First-principles data

crystal & space group & case & functional & remark & result \\
\hline
bare, unpassivated (100) TiN & - & Al atom (in AlCl2; bonded to 2 Cl, and to N and Ti of the surface) of the adsorbed product of the step AlCl3 → AlCl2* + Cl*, coverage 0.86 per nm² & r2SCAN on r2SCAN+rVV10 geometries & the product may have lower forms & Bader charge on Al in the ground state 1.53 e; net Bader charge of the core-ionized aluminum atom, core-hole charge included 1.35 e; ΔN$_{Bader}$ of the adsorbate (core-hole state minus ground state, overestimates charge transfer) 0.98 \\
bare, unpassivated (1-102) surface of the α polymorph of Al$_{2}$O$_{3}$ & - & surface Al atom (bonded to 5 O, and to F of the adsorbate; level with the adsorbate-free surface's top heavy atom) beside reacted HF (split into F (on Al) and H (on O)), coverage 0.82 per nm² & r2SCAN on r2SCAN+rVV10 geometries & other products may be lower & Bader charge on Al in the ground state 2.52 e; net Bader charge of the core-ionized aluminum atom, core-hole charge included 2.97 e \\
wurtzite AlN & P63mc & Au on Al's site, charge -2, atom: Al with 4 N at 1.81 to 1.91 Å, 3.1 Å from the defect & r2SCAN & - & ground-state Bader charge of Al 2.40 e; defect-induced change in the Bader charge on aluminum 0.00 e \\
Ti$_{3}$AlC(001)/monoclinic HfO$_{2}$(001)/Ti$_{3}$AlC(001) & - & Al atom (bonded to 11 Ti at 2.81 to 2.97 Å; 3.1 Å from the defect's centre; 4.1 Å into the electrode from the electrode's other outer plane) at a Ti vacancy (4.1 Å into the electrode from the electrode's outer plane) in a stack & r2SCAN & one small model of the interface; the stack's own moments are left out & Bader charge on Al in the ground state -1.21 e \\